{"compound": "Ba2NiTeO6", "space_group": "No. 166", "method": "r2SCAN+U", "calculated minimum vertical gap between the valence and conduction bands [eV]": 3.36, "calculated E_g (with SOC) [eV]": 3.31}